Simulation summary

MACE-MPA-0 (machine-learned potential) predicts that a neutral O-site vacancy in HfZrO (P3m1) (27-atom supercell, referenced to the pure elements) has a formation enthalpy of 4.80 eV.
DFT-r2SCAN predicts that a neutral Cs-site vacancy (8-fold site) in Cs3NbO8 (I-42m) (24-atom supercell, referenced to the pure elements) has a formation enthalpy of 4.24 eV.
PET-OMat-S (machine-learned potential) gives neutral Sn on the Ge site (site 2 of 6) in SnGe3 (P3m1) (32-atom host supercell, Sn-rich regime) a formation enthalpy of 0.20 eV.
DFT (LDA) predicts that a neutral Te-on-Mo antisite (next to 4 S and 2 Te) in Mo4S4SeTe3 (Cm) (24-atom cell, from the pure elements) (remark: doubtful: it includes the strain energy of another functional's geometry) has a formation enthalpy of 4.55 eV.
optB88-vdW predicts that neutral Ru on the Ti site (next to 1 Al, 8 Ru and 5 Ti) in Ti5Ru8Al3 (P2/m) (32-atom supercell, referenced to the pure elements) (remark: doubtful: it includes the strain energy of another functional's geometry) has a formation enthalpy of 2.61 eV.
DFT (LDA) gives neutral O in an interstitial position in Na2AgCl3 (I4/mmm) (30-atom supercell, referenced to the pure elements) (remark: doubtful: it includes the strain energy of another functional's geometry) a formation enthalpy of 0.69 eV.
rVV10 gives a neutral Se-site vacancy (next to 2 Sn and 1 Ta) in ZrTaSn2Se8 (P2/m) (36-atom supercell, referenced to the pure elements) a formation enthalpy of 0.70 eV.
DFT-r2SCAN predicts that a neutral Ge vacancy (next to 4 Ge) in Ge7C (P-43m) (32-atom cell, C-rich) has a formation enthalpy of 1.95 eV.
DFT (LDA) gives neutral S on the W site in a sheet of WMoS4 (24-atom supercell, referenced to the pure elements) (remark: doubtful: it includes the strain energy of another functional's geometry) a formation enthalpy of 5.74 eV.
MACE-MPA-0+D3(BJ) (machine-learned potential) gives the neutral N self-interstitial in In3Ga2N5 (Cm) (30-atom supercell, referenced to the pure elements) (remark: doubtful) a formation enthalpy of 2.25 eV.
r2SCAN+SOC gives a neutral Ta-on-Ti antisite (site 4 of 4) in Ti4TaRu3Cu2 (Cm) (30-atom cell, from the pure elements) (remark: doubtful: it includes the strain energy of another functional's geometry) a formation enthalpy of 0.75 eV.
DFT-HSE06 predicts that a neutral Sc-on-Br antisite in a sheet of ScOBr (24-atom cell, from the pure elements) (remark: doubtful: it includes the strain energy of another functional's geometry) has a formation enthalpy of 6.16 eV.
r2SCAN-L gives a neutral Ru vacancy (next to 2 Al and 6 Ti) in Ti2Ru3RhAl2 (Pmm2) (32-atom cell, from the pure elements) (remark: doubtful: it includes the strain energy of another functional's geometry) a formation enthalpy of 2.54 eV.
r2SCAN+D3(BJ) predicts that a neutral Ru-site vacancy in V6RuPd (Pm-3) (32-atom supercell, referenced to the pure elements) has a formation enthalpy of 4.86 eV.
DFT-r2SCAN predicts that a neutral Zn-site vacancy (site 2 of 2) in Cd2HgZn2S5 (Cm) (30-atom supercell, referenced to the pure elements) has a formation enthalpy of 4.48 eV.
TM predicts that a neutral Au vacancy (5-fold site) in Ba2Au3Sn4Ge (P-4m2) (30-atom cell, from the pure elements) (remark: doubtful: it includes the strain energy of another functional's geometry) has a formation enthalpy of 1.32 eV.